Calculated properties

gaseous Ti(SiCl3)Cl3⁻, doublet, anion of: trichloro(trichlorosilyl)titanium by ωB97X-D3(BJ) => minimum Hirshfeld spin population on a terminal Cl atom bonded to the central Ti 0.00, max Hirshfeld ρ<sub>spin</sub> (one lone Cl on the central Ti) 0.04